{"compound": "β-Si₃N₄ (0001) with surface densities of 6.0 nm⁻² for NH₂ and 6.0 nm⁻² for NH", "system": "N atom (in F4H2MoN; bonded to 2 H and Mo) of the adsorbed product of the step N-MoF5* + NH3 → N-MoF4(NH2)* + HF (earlier: MoF6 binds at N-H and loses F as HF), adsorbate coverage of 0.67 per nm²", "method": "PBEsol ΔSCF on r²SCAN+rVV10 geometries", "remark": "not checked against measurements; the product may have lower forms; less sure, as electrons probably drifted into a level that the hole pulls down", "core-level N 1s binding-energy shift (relative to N bonded to 3 H in gaseous NH3) [eV]": -3.58}
{"compound": "non-crystalline SiO₂ carrying 4.1 OH per nm² of surface", "system": "N atom (in C4H12NSi; bonded to H, C and Si; accepting an H bond from O) of the adsorbed product of the step O-H* + SiH2(NHtBu)2 → O-SiH2(NHtBu)* + tBuNH2, adsorbate coverage of 0.69 per nm²", "method": "PBEsol ΔSCF on r²SCAN+rVV10 geometries", "remark": "not checked against measurements; one small patch, and a learned potential made the glass; the surface is metastable, as it has a lower form; the product may have lower forms", "core-level N 1s binding-energy shift (relative to N bonded to H, C and Si in gaseous SiH2(NHtBu)2) [eV]": 0.69}